Calculated properties

compound, space group, method, remark, ΔE relative to the R32 configuration [meV atom⁻¹]
ScLuO3, R3, GGA-PBEsol, doubtful: it includes the strain energy of another functional's geometry, -10.69